Computed values

## Ga3 O14 Si2 Ta1 Zn3 in P321
AK13 results
computed band gap: 3.9 eV

## Ca1 Cd1 H1 P1 in P63mc, +2% biaxial strain in the (0001) plane
DD-RSH-CAM results
computed band gap: 2.0 eV

## As1 Np1 Te1 in P4/nmm, +2% uniaxial strain along [001]
PBEsol results
computed band gap: 0.0 eV

## BaPdGa in P21/c
GAM results
computed band gap: 0.0 eV

## As1 F5 Mg1 in Immm
LDA results
computed band gap: 2.2 eV

## CaLa2GeO6 in R-3
N12 results
computed band gap: 3.7 eV

## Ge1 Hf1 Y1 in P4/nmm
r²SCAN results
computed band gap: 0.0 eV

## Mn3 Ni2 in P4/mmm
PBEsol results
remark: doubtful
computed band gap: 0.0 eV

## In1 Sb2 Sn1 in P4/mmm, -3% biaxial strain in the (001) plane, other dimensions held
r²SCAN+D3(BJ) results
computed band gap: 0.0 eV

## Ag2 Hf1 Rb2 Te4 in C2/m, +2% biaxial strain in the (001) plane, other dimensions held
HSE06 results
computed band gap: 0.6 eV

## C2F6Zn in P21/c, at 2 GPa
M06-SX results
computed band gap: 6.5 eV

## Au1 P1 Te1 in Cm, +2.4% uniaxial strain along [010]
M06-SX results
computed band gap: 0.0 eV

## germane in C2/c
RS-DDH results
computed band gap: 2.9 eV

## Ir6 Mo1 Nb1 in P-6m2, +2.4% uniaxial strain along [1-100], other dimensions held
revTPSS results
computed band gap: 0.0 eV

## Ga1 O2 Sb1 Se1 in P4mm, +1.5% biaxial strain in the (001) plane, other dimensions held
HSE06 results
computed band gap: 1.5 eV

## Os5Ir in Amm2
HSE06 results
computed band gap: 0.0 eV

## ordered Mg0.5Zn0.5O in P3m1, +1.5% uniaxial strain along [11-20]
HSE06 results
computed band gap: 3.5 eV
measured: Mg0.5Zn0.5O (alloy): band gap = 4.5 eV (film)

## Be3 Cd3 Se1 Te5 in P3m1
HSE06 results
computed band gap: 1.6 eV

## cubic LaCuO3
TASK results
computed band gap: 0.0 eV

## Pt3O8 in R-3, +2% biaxial strain in the (0001) plane, other dimensions held
PBEsol results
computed band gap: 0.0 eV

## manganese triiodide in P63/mcm, spins parallel
rev-vdW-DF2 results
computed band gap: 0.0 eV

## C4H6N2S2Sn in Pmmn, at 2 GPa
revM11 results
computed band gap: 10.3 eV

## Ga5 Rh1 U1 in P4/mmm
HSE06 results
computed band gap: 0.0 eV

## Ga3 Y1 in Pm-3m
r²SCAN+SOC results
computed band gap: 0.0 eV